Sb2O3 (space group Pccn)
functional: r2SCAN meta-GGA
density: 5.66 g/cm^3
energy above the convex hull of competing phases: -55 meV/atom
atomisation energy per atom: 4.13 eV/atom
experiment: density = 5.76 g/cm³ (valentinite, 298 K); Sb2O3 (phase not stated): cohesive energy = 4.0547 eV per atom (0 K)

PbZrF$_6$ (space group P2/c, no. 13)
functional: r2SCAN, of the electrons alone, at long wavelengths
birefringence Δn: 0.050
n: 1.728

ThVN$_3$ (space group R3c, no. 161)
functional: HSE06, on the structure from r2SCAN
electronic contribution to the relative permittivity at the HSE06 level: 11.99

Li$_2$TlAlS$_4$ (space group I$\bar{4}$, no. 82)
functional: HSE06 hybrid DFT
total magnetic moment per atom: 0.00 μ_B/atom